Task: estimate the HSEsol result for Cs2HgAs2 (Pbcn).
Answer: net magnetic moment 0.00 μB/atom

Q: What does r2SCAN give for Mn2CoCuAs2 (I-42d)?
A: The net magnetic moment is 1.33 μB/atom.

Task: estimate the r2SCAN result for Lu12Ni2In3 (I4/mmm).
Answer: net magnetic moment 0.00 μB/atom

Q: What does PBEsol give for CrBe4Al (R3m)?
A: The net magnetic moment is 0.00 μB/atom.

Task: estimate the PBE result for Li2BaMg2 (I4/mmm).
Answer: net magnetic moment 0.00 μB/atom

Task: estimate the r2SCAN result for Rb2Li2SiO4 (P-1).
Answer: net magnetic moment 0.00 μB/atom

Task: estimate the PBEsol result for α-silver metavanadate (C2/c).
Answer: net magnetic moment 0.00 μB/atom

Q: What does r2SCAN+U give for PdMoF5 (Amm2)?
A: The net magnetic moment is 0.00 μB/atom.

Q: What does PBE give for CsU2Se6 (Immm)?
A: The net magnetic moment is 0.44 μB/atom.

Q: What does r2SCAN give for KNaCaSn (P-3m1)?
A: The net magnetic moment is 0.00 μB/atom.

Task: estimate the r2SCAN result for MnNb4N5 (Cmcm).
Answer: net magnetic moment 0.00 μB/atom

Task: estimate the r2SCAN result for ThUO4 (I4/mcm) (remark: the magnetic order is undecided).
Answer: net magnetic moment 0.33 μB/atom